{"compound": "electron-impact ion-pair formation from gas-phase CuCl(OH) yielding CuCl⁺ and OH⁻", "method": "r²SCAN-D4//ωB97X-D3(BJ)", "remark": "not checked against measurements", "0 K thermochemical limit for the reaction [eV]": 11.25}
{"compound": "dissociative electron ionisation of an isolated RuHF3 molecule into RuHF2⁺, atomic fluorine and 2 outgoing electrons", "method": "CCSD(T)//ωB97X-D3(BJ)", "remark": "not checked against measurements; a ground state's spin is unsure", "0 K thermochemical limit for the reaction [eV]": 13.76}
{"compound": "dissociative electron capture by gaseous SnH(NH2)2 to give Sn(NH2)2 + H⁻", "method": "CCSD(T)//ωB97X-D3(BJ)", "remark": "not checked against measurements", "0 K thermochemical limit for the reaction [eV]": 0.29}
{"compound": "gas-phase dissociative electron attachment e⁻ + MgCpH → MgCp⁻ + H", "method": "CCSD(T)//ωB97X-D3(BJ)", "remark": "not checked against measurements", "0 K thermochemical limit for the reaction [eV]": 2.07}
{"compound": "gas-phase dissociative electron attachment e⁻ + PH(tBu) → P(tBu)⁻ + H", "method": "B2GP-PLYP-D3(BJ)//ωB97X-D3(BJ)", "remark": "not checked against measurements", "0 K thermochemical limit for the reaction [eV]": 2.40}
{"compound": "Br⁻ formation from gaseous CH3Br by electron-induced ion-pair dissociation, leaving CH3⁺", "method": "B2GP-PLYP-D3(BJ)//ωB97X-D3(BJ)", "remark": "not checked against measurements", "0 K thermochemical limit for the reaction [eV]": 9.39}
{"compound": "gas-phase ion-pair formation e⁻ + SbH2Ph → SbH2⁻ + Ph⁺ + e⁻", "method": "PBE0-D3(BJ)//ωB97X-D3(BJ)", "remark": "not checked against measurements", "0 K thermochemical limit for the reaction [eV]": 9.69}
{"compound": "the gas-phase dissociative ionization e⁻ + ZrCl3(NMe2) → ZrCl3 + NMe2⁺ + 2 e⁻", "method": "ωB97M-V//ωB97X-D3(BJ)", "remark": "not checked against measurements; a ground state's spin is unsure; the ion is taken intact, though it has a lower isomer", "0 K thermochemical limit for the reaction [eV]": 12.64}
{"compound": "dissociative electron capture by gaseous SI2 to give SI + I⁻", "method": "ωB97M-V//ωB97X-D3(BJ)", "remark": "not checked against measurements", "0 K thermochemical limit for the reaction [eV]": -1.40}
{"compound": "dissociative electron attachment to gas-phase SeH(NCO) producing SeH⁻ and NCO", "method": "B2GP-PLYP-D3(BJ)//ωB97X-D3(BJ)", "remark": "not checked against measurements", "0 K thermochemical limit for the reaction [eV]": 0.48}
{"compound": "gas-phase ion-pair formation e⁻ + Se(NH2)(NEtMe) → Se(NH2)⁻ + NEtMe⁺ (rearranged) + e⁻", "method": "r²SCAN-D4//ωB97X-D3(BJ)", "remark": "not checked against measurements", "0 K thermochemical limit for the reaction [eV]": 5.79}
{"compound": "the gas-phase dissociative ionization e⁻ + Ir(hfac)(cod) → Ir(cod)⁺ + hfac + 2 e⁻", "system": "cod: 1,5-cyclooctadiene, hfac: hexafluoroacetylacetonato", "method": "ωB97M-V//ωB97X-D3(BJ)", "remark": "not checked against measurements", "0 K thermochemical limit for the reaction [eV]": 11.30}